Compound & Case & Functional & Remark & Thermochemical reaction threshold ΔE(0 K) [eV] \\
\hline
gas-phase dissociative ionization e⁻ + GaEtCl2 → GaCl2 + C2H5⁺ + 2 e⁻ & - & B2GP-PLYP-D3(BJ)//ωB97X-D3(BJ) & not checked against measurements & 11.10 \\
polar dissociation of an isolated GeHF2 molecule to GeHF⁺ and F⁻ by electron impact & - & CCSD(T)//ωB97X-D3(BJ) & not checked against measurements & 10.29 \\
the gas-phase ion-pair formation e⁻ + Si(OMe)3(OCH2CF3) → Si(OMe)3⁺ + OCH2CF3⁻ + e⁻ & - & r2SCAN-D4//ωB97X-D3(BJ) & not checked against measurements & 8.92 \\
the gas-phase ion-pair formation e⁻ + MoBr(CO) → Mo(CO)⁺ + Br⁻ + e⁻ & - & CCSD(T)//ωB97X-D3(BJ) & not checked against measurements & 7.26 \\
polar dissociation of an isolated NbO(NH2)3 molecule to Nb(NH2)3⁺ and O⁻ by electron impact & - & PBE0-D3(BJ)//ωB97X-D3(BJ) & not checked against measurements; a structure keeps a stray imaginary mode & 12.08 \\
reaction GeH2Cl(g) + e⁻ → GeH2⁺(g, loosely bound complex) + Cl⁻(g) + e⁻ & - & B2GP-PLYP-D3(BJ)//ωB97X-D3(BJ) & not checked against measurements & 8.26 \\
the gas-phase dissociative ionization e⁻ + SeI2 → SeI⁺ + I + 2 e⁻ & - & PBE0-D3(BJ)//ωB97X-D3(BJ) & not checked against measurements & 10.30 \\
gas-phase dissociative ionization e⁻ + TaF4(OiPr) → TaF4 + OiPr⁺ (rearranged) + 2 e⁻ & - & ωB97M-V//ωB97X-D3(BJ) & not checked against measurements & 10.25 \\
the gas-phase dissociative electron attachment e⁻ + Mg(CF3)Cl → MgCl⁻ + CF3 & - & ωB97M-V//ωB97X-D3(BJ) & not checked against measurements & 1.29 \\
gas-phase electron-impact dissociative ionization InH3(AsH3) + e⁻ → InH3⁺ (weakly bound complex) + AsH3 + 2e⁻ & - & B2GP-PLYP-D3(BJ)//ωB97X-D3(BJ) & not checked against measurements & 9.86 \\
H⁺ fragment ion production via e⁻ + C2H3 → C2H2 + H⁺ + 2e⁻ in the gas phase & parent molecule: vinyl radical & CCSD(T)//ωB97X-D3(BJ) & not checked against measurements & 15.10 \\
gas-phase ion-pair formation e⁻ + AlMe2(PH3) → AlMe(PH3)⁺ + CH3⁻ + e⁻ & - & PBE0-D3(BJ)//ωB97X-D3(BJ) & not checked against measurements & 8.85 \\
the gas-phase ion-pair formation e⁻ + ZrI → Zr⁺ + I⁻ + e⁻ & - & r2SCAN-D4//ωB97X-D3(BJ) & not checked against measurements; a ground state's spin is unsure; an atom's spin-orbit lowering may be too small & 7.02 \\
the gas-phase ion-pair formation e⁻ + CF3COMe → CH3C(O)CF2⁺ + F⁻ + e⁻ & parent molecule: 1,1,1-trifluoroacetone & r2SCAN-D4//ωB97X-D3(BJ) & not checked against measurements & 10.29 \\
gas-phase dissociative attachment (e + CF3COF → FCO + CF3⁻) & parent molecule: trifluoroacetyl fluoride & PBE0-D3(BJ)//ωB97X-D3(BJ) & not checked against measurements & 2.19 \\
H⁺ fragment ion production via e⁻ + GeH(NH2) → Ge(NH2) + H⁺ + 2e⁻ in the gas phase & - & PBE0-D3(BJ)//ωB97X-D3(BJ) & not checked against measurements & 16.46 \\
gas-phase electron-impact dissociative ionization e + RhCl4 → RhCl3⁺ + Cl + 2e & - & ωB97M-V//ωB97X-D3(BJ) & not checked against measurements; a ground state's spin is unsure & 12.07 \\
ion-pair process e⁻ + YCl3(AsH3) → [YCl3]⁻ + [AsH3]⁺ + e⁻ (gas phase) & - & ωB97M-V//ωB97X-D3(BJ) & not checked against measurements & 8.97 \\
electron-induced cleavage of a free InCl3(NH3) molecule into neutral InCl3, the NH3⁺ fragment ion and 2 outgoing electrons & - & ωB97M-V//ωB97X-D3(BJ) & not checked against measurements & 11.35 \\
the gas-phase dissociative ionization e⁻ + SiHClI2 → SiHI2⁺ + Cl + 2 e⁻ & - & PBE0-D3(BJ)//ωB97X-D3(BJ) & not checked against measurements & 11.81 \\
gas-phase dissociative ionization e⁻ + Ru(CO)3(NMe3) → Ru(CO)3⁺ + NMe3 + 2 e⁻ & - & B2GP-PLYP-D3(BJ)//ωB97X-D3(BJ) & not checked against measurements & 9.61 \\
MgH⁺ + NH2⁻ channel in the electron-impact ion-pair dissociation of gas-phase MgH(NH2) & - & PBE0-D3(BJ)//ωB97X-D3(BJ) & not checked against measurements & 9.94 \\
H⁺ fragment ion production via e⁻ + BH2(CO) → BH(CO) + H⁺ + 2e⁻ in the gas phase & - & B2GP-PLYP-D3(BJ)//ωB97X-D3(BJ) & not checked against measurements & 17.39 \\
H⁺ fragment ion production via e⁻ + WHCl4 → WCl4 + H⁺ + 2e⁻ in the gas phase & - & B2GP-PLYP-D3(BJ)//ωB97X-D3(BJ) & not checked against measurements & 15.46 \\
gas-phase DEA pathway from Zr(NH2)4 to the fragment anion NH2⁻ and its neutral counterpart Zr(NH2)3 & - & CCSD(T)//ωB97X-D3(BJ) & not checked against measurements & 3.53 \\
gas-phase reaction e + Bi(SH) → SH⁺ + Bi + 2e & - & r2SCAN-D4//ωB97X-D3(BJ) & not checked against measurements & 12.68 \\
the gas-phase dissociative ionization e⁻ + TaH2 → TaH + H⁺ + 2 e⁻ & - & r2SCAN-D4//ωB97X-D3(BJ) & not checked against measurements; a ground state's spin is unsure & 16.51 \\
gas-phase dissociative ionization e⁻ + IrMe(CO)2 → Ir(CO)2⁺ + CH3 + 2 e⁻ & - & PBE0-D3(BJ)//ωB97X-D3(BJ) & not checked against measurements; a ground state's spin is unsure & 10.84 \\
ionizing electron–NSi2H6 collision yielding a rearranged SiH3N cation, neutral SiH3 and 2 free electrons in the gas phase & parent molecule: disilylaminyl radical & ωB97M-V//ωB97X-D3(BJ) & not checked against measurements & 11.04 \\
the gas-phase ion-pair formation e⁻ + nBuOH → CH3CH2CH2CHOH⁺ + H⁻ + e⁻ & parent molecule: 1-butanol & r2SCAN-D4//ωB97X-D3(BJ) & not checked against measurements & 9.62 \\
gas-phase dissociative electron attachment e⁻ + Hf(NMe2)(OMe) → Hf(NMe2) + OCH3⁻ & - & ωB97M-V//ωB97X-D3(BJ) & not checked against measurements & 3.63 \\
the gas-phase ion-pair formation e⁻ + GeCl4(py) → GeCl4⁻ + pyridine⁺ + e⁻ & py: pyridine & ωB97M-V//ωB97X-D3(BJ) & not checked against measurements & 7.35 \\